DFT results

## a single Hf adatom on Re(0001)
r2SCAN+rVV10 results
d$_{min}$(adatom–Re) at the lowest-energy adsorption site: 2.58 Å
adsorption height at the most stable site, measured from the clean surface's topmost atom: 2.01 Å
net Bader charge at the lowest-energy adsorption site: 1.00 e
unsigned Hirshfeld spin moment of the adatom in its ground-state adsorption site: 0.00 μB
energy in the hcp hollow less that in the fcc hollow: 0.222 eV